Calculated properties

r2SCAN gives Cr1 Mn1 Ti1 V1 in P4mm, #99 a mean V spin moment together with the spin it induces in its surroundings of 1.81 μ_B, a mean Cr spin moment together with the spin it induces in its surroundings of 1.81 μ_B and a mean Mn spin moment together with the spin it induces in its surroundings of 1.96 μ_B.

r2SCAN+rVV10 shifted to the HSE06 gap predicts that Co1 S3 V1 in P2₁/m, #11 has a refractive index for 589 nm light polarised parallel to the b-axis of 4.28, a refractive index at 589 nm nearly parallel to a* of 4.05 and a refractive index (589 nm, 4° from c) of 4.95.

r2SCAN gives Hf2 Ir4 Sc1 Zn1 in R3̄m, #166 a μ_0M_s of 0.079 T and a spin polarization ratio at the Fermi level of 63 %.

r2SCAN gives NiPd3As2 in Ibam an Im ε_inter at ħω = 3 eV of 13 and an Im ε_inter at ħω = 5 eV of 6.1.

r2SCAN gives Ca2Ag3Al4Sn in P-4m2 a mean interband ε″ (800–2500 nm) of 29.

r2SCAN predicts that Cu2 Sn2 Y1 in P4/nmm, #129 has a nearest-neighbour Cu–Sn distance of 2.48 Å and a nearest-neighbour Y–Sn distance of 3.27 Å.

HSE06 gives Ba4 Br2 Pb1 Se1 in P2/m, #10 a calculated band gap Eg of 0.00 eV.

r2SCAN+U predicts that alluaudite-type NaMn₃(HPO₄)₂(PO₄) has a single-crystal elastic constant C44 of 34.6 GPa, a single-crystal elastic constant C55 of 47.3 GPa, a single-crystal elastic constant C66 of 39.3 GPa, a single-crystal elastic constant C15 of 1.6 GPa, a single-crystal elastic constant C25 of 2.5 GPa and a single-crystal elastic constant C35 of -9.2 GPa.

r2SCAN gives Cr1 Ni1 Sb2 in P3̄m1, #164 a R at λ = 450 nm of 46 %, a R at λ = 550 nm of 50 %, a R at λ = 633 nm of 55 % and a R at λ = 650 nm of 55 %.

r2SCAN gives Ir1 Ni1 Rh1 in C2/m, #12 (remark: metallic, and in good metals electrons carry most of the heat) a Pugh ratio (K/G) of 2.02, a longitudinal speed of sound of 5.40 km/s, a vt of 2.95 km/s, a mean sound velocity vm of 3.29 km/s, a Debye temperature TD of 417 K and a theoretical minimum κL of 1.1 W/m·K.

r2SCAN gives O8 Sr1 Th1 V2 in I4̄m2, #119 a Pugh ratio (K/G) of 3.09, a longitudinal speed of sound of 5.76 km/s, a vt of 2.74 km/s, a mean sound velocity vm of 3.08 km/s, a Debye temperature TD of 374 K and a theoretical minimum κL of 1.0 W/m·K.

r2SCAN+U predicts that Ba4 Cu6 Ni1 O15 Y2 in Cm, #8 has an E_f of -2.02 eV atom⁻¹.

r2SCAN predicts that Cr3 Ga1 S6 in P3m1, #156 has a Bader partial charge averaged over Ga sites of 1.33 e, a Bader partial charge averaged over Cr sites of 1.40 e and a Bader partial charge averaged over S sites of -0.92 e.

r2SCAN+U predicts that Ni1 O12 P3 Ti1 Zn1 in R3c, #161 has an average volume of zinc atoms by Bader partitioning of 10.0 Å³, an average volume of nickel atoms by Bader partitioning of 7.7 Å³, an average volume of titanium atoms by Bader partitioning of 6.8 Å³, an average volume of phosphorus atoms by Bader partitioning of 2.8 Å³ and an average volume of oxygen atoms by Bader partitioning of 14.9 Å³.

r2SCAN gives Cs2 F7 Tl1 Zn2 in I4/mmm, #139 an average volume per atom of 16.8 Å3/atom.

r2SCAN gives Ni1 Rh2 Se2 in Ibam, #72 a Bader partial charge averaged over Ni sites of 0.23 e, a Bader partial charge averaged over Rh sites of 0.10 e and a Bader partial charge averaged over Se sites of -0.22 e.